## amorphous In-Zn mixed oxide with a molar In-to-Zn ratio of 1:5, In atom (neighbours O at 2.15, 2.16, 2.21, 2.22, 2.26 and 2.31 Å; nearest metal Zn at 2.98 Å; 5.68 Å from the defect) at an O vacancy holding one H (charge 0; as H on metal; the missing O was bonded to 1 In and 3 Zn; nearest metals Zn at 1.9 Å, Zn at 2.2 Å, Zn at 2.2 Å, In at 2.7 Å and Zn at 3.1 Å)
HSE06 on r2SCAN geometries results
remark: not checked against measurements; a learned potential made the glass; it may ionize in a larger cell; this method's Ga and In couplings were 30 to 70% too small in two measured radicals; the isotropic part lacks core polarization; this form is never the stable one in HSE06
isotropic hyperfine parameter a for In-115: 54.7 MHz
¹¹⁵In A-tensor principal value (smallest by absolute value): 54.5 MHz
principal value of A(¹¹⁵In) with the second-largest magnitude: 54.6 MHz
largest-magnitude principal value of the ¹¹⁵In hyperfine tensor: 55.0 MHz